Computed values

Crystal, Case, Theory, Remark, Total energy with respect to the P63mc structure (form 1) [meV atom⁻¹]
B1 SiC, -, PET-OMat-S (machine-learned potential), -, 755.0
hexagonal ZnS, wurtzite input cell, RPBE, doubtful: it includes the strain energy of another functional's geometry, 1.56